trigonal AgSbI4 (space group P3m1, #156), Zn(Sb), 1 in 4 | PBE+D3 (remark: doubtful: the average over energy may be far from the value at the Fermi level itself, and can even change the other way) | electronic DOS in a window of about ±0.4 eV centered on the Fermi energy: 0.482 states/eV per atom
hexagonal Pt6Si2Ge (space group P-6, #174) | BLYP | electronic DOS in a window of about ±0.4 eV centered on the Fermi energy: 0.214 states/eV per atom